Computed values

Calculations on a Ga atom (bonded to 4 O; 1.88 Å from the defect) at an O vacancy (charge +2; the missing O was bonded to 1 In and 2 Ga; nearest metals Ga at 1.9 Å, In at 2.2 Å, Ga at 2.3 Å, Ga at 3.2 Å and Ga at 3.3 Å) in amorphous In-Ga-O with In:Ga = 1:5 with HSE06 on r2SCAN geometries (remark: such values missed their lab check; a learned potential made the glass) yield a ⁷¹Ga quadrupole coupling constant (C_Q) of 33.6 MHz.